Compound	Symmetry	Theory	Electronic density of states near the Fermi level (within about 0.4 eV) [states/eV per atom]
monoclinic YPd$_4$Zn$_8$	C2/m	DFT (PBEsol)	0.436
monoclinic ordered Ta$_{0.375}$Nb$_{0.625}$P	Cm	HSE06 hybrid DFT	0.134